Simulation summary

Within PET-OMat-S (machine-learned potential), tetragonal CaYS2 (P4/mmm) is found to have a cell volume per atom of 21.9 Å3/atom.

The (100) facet of monoclinic Sr2Ir2Sn (C2/c) (9.9 Å thick) was studied in HISS, where its work function φ equals 3.01 eV.